| Compound | System | Method | Result |
|---|---|---|---|
| antipolar orthorhombic (Pbca) HfO2 with Sc on 6.25% of the cation sites and compensating vacancies on 1.56% of the O sites | clamped to the polar phase's (001) plane at +3% biaxial strain, in its own lowest orientation, one quasi-random Hf30Sc2O63 cell | r2SCAN+rVV10 | ECN of Sc 6.2; average bond distance of Sc to its bonded neighbors 2.166 Å; ECN of Hf 6.7; average bond distance of Hf to its bonded neighbors 2.149 Å; ECN of O 3.4; average bond distance of O to its bonded neighbors 2.148 Å |
| t-ZrO2:Sc (P42/nmc) with 12.5% Sc on the cation sublattice and 3.12% charge-compensating V_O on the O sublattice | coherent with the (111) plane of the polar phase at 0% biaxial strain, in its own most stable orientation, one SQS supercell (Zr28Sc4O62) | r2SCAN+rVV10 | ECN of Sc 6.3; average bond distance of Sc to its bonded neighbors 2.155 Å; ECN of Zr 6.8; average bond distance of Zr to its bonded neighbors 2.158 Å; ECN of O 3.5; average bond distance of O to its bonded neighbors 2.158 Å |